Within r²SCAN shifted to the HSE06 gap, K3RhO3 in P-1 is found to have a refractive index extrapolated to infinite wavelength of 1.83, an optical dielectric constant of 3.37, a refractive index at 589 nm of 1.91, a long-wavelength birefringence of 0.192, a Δn at 589 nm of 0.226 and a photon energy at which the direct absorption coefficient reaches 1 μm⁻¹ of 2.67 eV.
Within hybrid DFT (HSE06), RbNiScF6 in Imma is found to have a size of the largest magnetic moment inside any nickel atomic sphere of 1.75 μB.